Zn$_5$Be$_3$S$_5$Se$_3$ [P3m1, No. 156] by r2SCAN meta-GGA -> V/N 18.8 Å^3/atom
Zr$_5$HfC$_3$N$_3$ [P3m1, No. 156] by HSE06 hybrid DFT -> electronic density of states near the Fermi level (within about 0.4 eV) 0.189 states/eV per atom
ZnBaO$_2$ [P3$_1$21, No. 152], uniaxial strain ∥ [0001]: -3.6%, transverse dimensions constant by HSE06 hybrid DFT -> calculated band gap 4.17 eV
GaZn$_2$Y$_3$ [P4/mmm, No. 123] by DFT (PBEsol) -> elastic tensor component C$_{33}$ 99.96 GPa, elastic tensor component C$_{44}$ 55.68 GPa, directionally averaged bare plasma frequency 3.472 eV, free-carrier plasma energy in the ab plane 3.580 eV, Drude ħω_p (c-axis component) 3.245 eV, direction-averaged ρλ 15.95 10⁻¹⁶ Ω m²
In$_2$Pd [Fm$\bar{3}$m, No. 225] by BEEF-vdW -> calculated band gap 0.00 eV
La2Al2Se3S [Cm] by BEEF-vdW -> V/N 24.9 Å^3/atom
MoHfTaP$_3$ [R3, No. 146] by DFT (PBEsol) -> bulk modulus B$_0$ 197 GPa
baddeleyite-type NbNO [P2$_1$/c, No. 14] by PBEsol+DMFT -> largest paramagnetic-state d-shell local moment at long times 0.000 μ_B, maximum instantaneous local moment of a d shell 1.409 μ_B
VTi$_2$Si$_3$ [Amm2, No. 38] by optB86b-vdW -> heat of formation -0.49 eV atom⁻¹
Cd3Zn4Se7 [R3m] by Stillinger-Weber (force field) -> elastic tensor component C$_{44}$ 24.26 GPa, Poisson's ratio (Voigt–Reuss–Hill average) 0.289, longitudinal acoustic velocity (polycrystalline average) 4.279 km/s, v$_t$ (polycrystal) 2.329 km/s, Debye temperature derived from elastic moduli 265.4 K
Pd$_3$Rb$_2$Se$_4$ [Fmmm, No. 69] by r2SCAN meta-GGA (remark: without LO-TO splitting) -> highest-frequency Γ mode without LO–TO splitting 248 1/cm
KTe [Pbam, No. 55], in the RbTe lattice by DFT (PBEsol) (remark: doubtful) -> relative permittivity ε$_r$ (electronic contribution, averaged over directions) 7.040, mean long-wavelength refractive index 2.653